Computed values

[rMS-RPBEl] ordered TiS₀.₅Te₁.₅ [Pm, monoclinic], 2D sheet, 2L: density of states N(E) averaged over approximately EF ± 0.2 eV = 0.335 states/eV per atom
[AM05] Pd₃Sr₂P₃ [Immm, orthorhombic], Ca substituting for Sr (next to 6 P and 8 Pd), 12.5% Ca substitution: density of states N(E) averaged over approximately EF ± 0.4 eV = 0.384 states/eV per atom
[GW (G0W0 from r2SCAN)] SrLiP [P6₃/mmc, hexagonal]: calculated minimum direct band gap = 2.403 eV
[PET-MAD-S 1.6 (machine-learned potential)] Ga₂Pd₂PtRh (110) [Pmc2₁, orthorhombic], 10.8-Å-thick slab: surface energy = 1.9 J/m2
[r2SCAN] ZrCuScSe₄ [Imma, orthorhombic], Hf substituting for Sc, 1 out of 4: lattice parameter a = 7.688 Å, unit-cell edge length b = 7.741 Å, unit-cell edge length c = 10.91 Å, mean dopant–neighbour distance over the 6 closest atoms = 2.677 Å, volume change per atom = -0.372 %
[r2SCAN] Ag₂MgI₄ [I-42m, tetragonal]: calculated band gap = 2.8 eV
[HSEsol] BiF₂Cl (001) [Cmcm, orthorhombic], 3.6-Å-thick slab: calculated minimum direct band gap = 4.657 eV
[MACE-MPA-0 (machine-learned potential)] Al₄CuCo₃ (110) [P2/m, monoclinic], 9.2-Å-thick slab: surface energy = 1.8 J/m2
[HISS] Zn₁₀Cu₂Mg [P-1, triclinic], neutral Mg-on-Cu antisite, supercell size: 26 atoms: density of states N(E) averaged over approximately EF ± 0.4 eV = 0.265 states/eV per atom
[r2SCAN] CuScRa₂O₄ [P4/mmm, tetragonal], Mn substituting for Sc, 1 out of 4: total spin magnetic moment of the cell = 4 Bohr magnetons, largest single-site spin moment (m_max) = 3.451 Bohr magnetons
[HSE06] AlB2-type titanium diboride (10-11), 12.1-Å-thick slab: density of states N(E) averaged over approximately EF ± 0.2 eV = 0.179 states/eV per atom
[GW (G0W0 from PBEsol)] CoCs₂S₂F [P-3m1, trigonal]: calculated band gap = 1.4 eV
[r2SCAN] Na₄Ba₄SeS₃F₄ [I4mm, tetragonal]: formation energy referenced to the P4/nmm phases of BaNaSeF and BaNaSF = 2.442 meV atom⁻¹
[r2SCAN] NiHfP [P6₃/mmc, hexagonal]: calculated band gap = 0.0 eV
[HSEsol] GaZn₂Ir₄Mg [P4/mmm, tetragonal]: density of states N(E) averaged over approximately EF ± 0.4 eV = 0.288 states/eV per atom
[PBEsol] Mo₆VNb [P4/mmm, tetragonal], Ti substituting for Mo (site 2 of 3), 1 out of 24: substitutional energy = -0.3 eV
[r2SCAN] Sc₃As₂S, thin (10-10)-oriented layer, ~10 Å slab cut parallel to {211} of the cubic parent structure, with Bi occupying the outermost Sc sites (remark: doubtful): work function Φ = 4.3 eV
[r2SCAN+SOC] Zn₅Mg₃S₅Se₃ [P3m1, trigonal], neutral Zn-site vacancy (site 1 of 5), 64-atom cell, μi = μi(pure element) (remark: doubtful: it includes the strain energy of another functional's geometry): formation energy = 3.6 eV
[HISS] Fe₂CuAgO₄ [P-6m2, hexagonal], Mn substituting for Ag, 1 out of 4: calculated maximum bandgap in the neighbourhood of the Fermi energy = 1.325 eV, calculated HOMO-LUMO gap = 0.440 eV, total spin magnetic moment of the cell = 44 Bohr magnetons, largest single-site spin moment (m_max) = 4.233 Bohr magnetons
[r2SCAN] ordered MgSe₀.₅Te₀.₅ [R-3m, rhombohedral]: mh* (harmonic average over directions) = 0.348 m_e
[r2SCAN+D3(BJ)-ATM] Cu₂CaSb₂O₄Se₂ [I4/mmm, tetragonal], neutral interstitial Se, supercell size: 44 atoms: density of states N(E) averaged over approximately EF ± 0.4 eV = 0.267 states/eV per atom
[r2SCAN] TaTiVC₃ [P3m1, trigonal], neutral Ti-site vacancy, supercell size: 24 atoms: average displacement of first-nearest-neighbor atoms away from the defect site = 0.048 Å, maximum atomic displacement in the host lattice = 0.103 Å
[HISS] AsSeCl [P6₃mc, hexagonal], 2D sheet, 1-layer-thick film: calculated minimum direct band gap = 2.994 eV
[r2SCAN] Hf₃Ge₂ [P4/mbm, tetragonal], Ru substituting for Ge, 1 out of 12: substitutional energy = 1.5 eV
[PBEsol] YLa₂O₃ [P-3m1, trigonal], neutral Y-site vacancy, supercell size: 24 atoms: density of states N(E) averaged over approximately EF ± 0.4 eV = 0.354 states/eV per atom
[LDA] Ga₃NbZr₄ [I4/mcm, tetragonal]: density of states N(E) averaged over approximately EF ± 0.4 eV = 0.985 states/eV per atom
[HSE06] Cs₂SeCl₆ (cesium hexachloroselenate) [Fm-3m, cubic], (110) facet, 10.9-Å-thick slab: IP = 7.2 eV
[r2SCANh] Ta2Nb4VN7 [P-6m2] (remark: doubtful): calculated HOMO-LUMO gap = 0.175 eV
[mTASK] Al₂In₃P₄As (100) [C2, monoclinic], 13.6-Å-thick slab: calculated band gap = 1.1 eV
[PBEsol+DMFT] Ni3Si [Pm-3m], V substituting for Ni, 1 in 24: largest screened d-shell local moment in the paramagnetic phase = 0.710 Bohr magnetons, largest instantaneous d-shell magnetic moment = 1.935 Bohr magnetons
[HSE06] Li5CuO4 [C2/m]: calculated minimum direct band gap = 3.172 eV
[TM] Ra2SrPo3 [P-3m1], (10-10) surface, 17.4 Å film: calculated minimum direct band gap = 0.905 eV